H at an interstitial site in amorphous Ga-Zn oxide (Ga:Zn = 1:5 at. ratio), sample #3 (150 atoms), Fermi level at the CBM, relative to ½H<sub>2</sub> / HISS (remark: a learned potential made the glass; the activation energy is too high, to judge by measurements) / E<sub>f</sub> + E<sub>m</sub> (lowest formation energy, long-range migration barrier), q = +1 0.80 eV